Calculated properties

Compound  Symmetry  System  Method  Remark  ΔEf [eV]
PbCl2-type EuCl2  -  neutral Cl vacancy (3-fold site), 24-atom cell, Eu-rich growth conditions  DFT-PBEsol  -  0.54
Hf4GeSi  #97  neutral Hf vacancy, relative to the pure elements, supercell of 24 atoms  vdW-DF-C09  doubtful: it includes the strain energy of another functional's geometry  4.54
HgZn3SeTe3  #38  neutral Zn vacancy (next to 1 Se and 3 Te), relative to the pure elements, supercell of 32 atoms  DFT-PBEsol  -  1.65
CoNi2Cu5  #6  neutral Cu vacancy (next to 10 Cu and 2 Ni), relative to the pure elements, supercell of 32 atoms  DFT-HSE06  doubtful: it includes the strain energy of another functional's geometry  0.89
MnRu2As  #123  neutral As vacancy, relative to the pure elements, supercell of 32 atoms  PET-OMat-S (machine-learned potential)  -  1.44
MgZnO2  Pmm2  neutral Zn vacancy (site 1 of 3), 32-atom cell, from the pure elements  vdW-DF-cx  doubtful: it includes the strain energy of another functional's geometry  6.34
YSc3Al2N6  #10  neutral Y-on-Sc antisite (site 2 of 2), relative to the pure elements, supercell of 24 atoms  BLYP  doubtful: it includes the strain energy of another functional's geometry  1.02
Y3Pt12Sn  P4/mmm  neutral O interstitial, 32-atom cell, from the pure elements  DFT-HSE06  doubtful: it includes the strain energy of another functional's geometry  1.00